{"compound": "monoclinic hafnium oxide", "system": "iridium interstitial defect (Ir_i), net spin 1 μB at charge +4 and 0 μB at charge +3", "method": "r²SCAN", "remark": "an unsure charge correction; the host also self-traps holes; such energies were too low in their lab check", "vertical photoionization energy for hole emission from charge state +4 [eV]": 1.03}